{"compound": "orthorhombic TlSbO4", "space_group": "Cmmm, No. 65", "method": "HSE", "calculated E_g^dir [eV]": 1.28, "bandgap calculated with spin–orbit coupling (SOC) [eV]": 1.21, "calculated smallest direct gap including spin–orbit coupling (SOC) [eV]": 1.27}
{"compound": "tetragonal La3ZrIn12", "space_group": "P4/mmm, No. 123", "method": "r²SCAN", "elastic constant C11 [GPa]": 97.7, "elastic constant C12 [GPa]": 41.0, "elastic constant C13 [GPa]": 40.8, "elastic constant C33 [GPa]": 94.7, "elastic constant C44 [GPa]": 30.8, "elastic constant C66 [GPa]": 29.6}
{"compound": "hexagonal RhIn6Bi2", "space_group": "P-62m, No. 189", "method": "r²SCAN+rVV10", "free-carrier plasma frequency [eV]": 5.00, "root-mean-square Fermi velocity [×10⁵ m/s]": 7.90, "interconnect figure of merit ρλ [×10⁻¹⁶ Ω m²]": 16.2, "smallest principal plasma frequency [eV]": 4.95, "highest plasma frequency ω_p in any direction [eV]": 5.10, "figure of merit ρλ along the optimal transport axis [×10⁻¹⁶ Ω m²]": 15.6}
{"compound": "LaCo2Si2", "space_group": "P4/nmm", "method": "r²SCAN", "d_NN(Co–Si) [Å]": 2.32, "d_NN(La–Co) [Å]": 3.07}
{"compound": "Sr2LaAg2", "space_group": "P4/mbm", "method": "r²SCAN", "strontium 4d density of states at the Fermi energy per eV per strontium atom": 0.57, "lanthanum 5d density of states at the Fermi energy per eV per lanthanum atom": 1.83, "lanthanum 4f density of states at the Fermi energy per eV per lanthanum atom": 0.16, "silver 4d density of states at the Fermi energy per eV per silver atom": 0.028}
{"compound": "monoclinic YTa6C3S6", "space_group": "C2/m, No. 12", "method": "r²SCAN", "imaginary dielectric function ε_2 (interband only) at 3 eV": 9.6, "imaginary dielectric function ε_2 (interband only) at 5 eV": 9.2}
{"compound": "cubic Mn22SiC6", "space_group": "Fm-3m, No. 225", "method": "r²SCAN", "manganese 3d occupation number per atom": 5.7, "occupied Mn 3d band center relative to the Fermi level [eV]": -2.88, "silicon 3p occupation number per atom": 3.3, "occupied Si 3p band center relative to the Fermi level [eV]": -4.38, "carbon 2p occupation number per atom": 3.5, "occupied C 2p band center relative to the Fermi level [eV]": -5.32}
{"compound": "orthorhombic Tl2PdI2Cl2", "space_group": "Pmm2, No. 25", "method": "r²SCAN+rVV10", "E(VB) − E(VB−1) [eV]": 0.06}
{"compound": "tetragonal ordered Cd0.5Zn0.5Te", "space_group": "P-4m2, No. 115", "method": "r²SCAN+rVV10", "electric field gradient V_zz at Cd [×10²¹ V/m²]": -2.40, "EFG asymmetry (Cd)": 0.00, "electric field gradient V_zz at Zn [×10²¹ V/m²]": 0.93, "EFG asymmetry (Zn)": 0.00, "abs(C_Q) for Zn [MHz]": 2.75, "highest zero-field quadrupole resonance frequency of the Zn nuclei [MHz]": 0.826}
{"compound": "tetragonal Mg4MnTe4S", "space_group": "I-4, No. 82", "method": "r²SCAN+rVV10 shifted to the HSE06 gap", "zero-frequency electronic refractive index": 2.25, "electronic dielectric constant": 5.08, "real part of the complex refractive index at 589 nm": 2.38, "birefringence Δn at long wavelengths": 0.003, "Δn at 589 nm": 0.006, "Abbe no.": 13}
{"compound": "PbS3O10", "space_group": "Pbcn", "method": "r²SCAN", "average volume per atom [Å³ per atom]": 13.7}
{"compound": "monoclinic Au4Ga2Sn5", "space_group": "C2/m, No. 12", "method": "r²SCAN", "average volume per atom [Å³ per atom]": 22.5}
{"compound": "orthorhombic RbSm2CuSe4", "space_group": "Cmcm, No. 63", "method": "r²SCAN+rVV10 shifted to the HSE06 gap", "zero-frequency electronic refractive index": 2.53, "electronic dielectric constant": 6.38, "real part of the complex refractive index at 589 nm": 2.74, "birefringence Δn at long wavelengths": 0.129, "Δn at 589 nm": 0.197, "threshold energy for direct absorption of 1 per micrometer [eV]": 1.94}
{"compound": "monoclinic Ni4Cu2Si7", "space_group": "C2/m, No. 12", "method": "r²SCAN", "bulk modulus B_0 [GPa]": 163}
{"compound": "Sr2CuF6", "space_group": "Cmce", "method": "HSE", "magnitude of the largest Cu magnetic moment within atomic spheres [Bohr magnetons]": 0.81}
{"compound": "rhombohedral Li3CeSe3", "space_group": "R-3, No. 148", "method": "r²SCAN", "avg. Bader charge (Li) [e]": 0.88, "avg. Bader charge (Ce) [e]": 1.81, "avg. Bader charge (Se) [e]": -1.49}
{"compound": "triclinic Tl2Cu3(SeO3)6", "space_group": "P-1, No. 2", "method": "HSE", "calculated electronic band gap [eV]": 3.48}
{"compound": "As2Se3", "space_group": "P-1", "method": "r²SCAN+rVV10", "rate of change of the band gap with pressure [meV/GPa]": -174, "calculated slope of E_g versus the natural logarithm of volume [eV]": 2.71, "calculated a_V (lowest direct gap) [eV]": 2.40, "bulk modulus B [GPa]": 15.5, "observed": "As2Se3 (amorphous): bulk modulus = 14.37 GPa (298 K, adiabatic); As2Se3 (phase not stated): pressure slope of the gap = -140 meV/GPa (single crystal, 298 K, optical gap, hydrostatic)"}
{"compound": "Co2Pd9Pt", "space_group": "P4/mmm", "method": "r²SCAN", "average Bader volume of Co [Å^3]": 11.0, "average Bader volume of Pd [Å^3]": 15.0, "average Bader volume of Pt [Å^3]": 17.0}
{"compound": "tetragonal LiBa4CuO4(CO3)2", "space_group": "I-42m, No. 121", "method": "r²SCAN", "elastic constant C11 [GPa]": 148, "elastic constant C12 [GPa]": 37.2, "elastic constant C13 [GPa]": 49.6, "elastic constant C33 [GPa]": 123, "elastic constant C44 [GPa]": 29.4, "elastic constant C66 [GPa]": 37.5}
{"compound": "monoclinic MnFe3B4", "space_group": "Pm, No. 6", "method": "r²SCAN", "shortest B–B distance [Å]": 1.78, "d_NN(Fe–B) [Å]": 2.15, "d_NN(Mn–B) [Å]": 2.16}
{"compound": "orthorhombic Ba2MnPaS5", "space_group": "Cmc2_1, No. 36", "method": "r²SCAN+rVV10", "conduction-band density-of-states effective mass [m0]": 0.75, "effective conduction band density of states (300 K) [cm⁻³]": 1.6e+19, "E(next same-spin CB) − E(lowest CB) [eV]": 0.38, "hole density-of-states effective mass [m0]": 20, "hole effective density of states (Nv) at 300 K [cm⁻³]": 2.3e+21, "spacing between the uppermost valence band and the next one of like spin [eV]": 0.00}
{"compound": "monoclinic C17H13N3OS", "space_group": "P2_1/m, No. 11", "method": "r²SCAN+rVV10", "average volume per atom [Å³ per atom]": 10.0}
{"compound": "MoZn6", "space_group": "Fm-3m", "method": "r²SCAN", "free-carrier plasma frequency [eV]": 3.02, "root-mean-square Fermi velocity [×10⁵ m/s]": 3.72, "interconnect figure of merit ρλ [×10⁻¹⁶ Ω m²]": 26.9, "current spin polarization [%]": -10}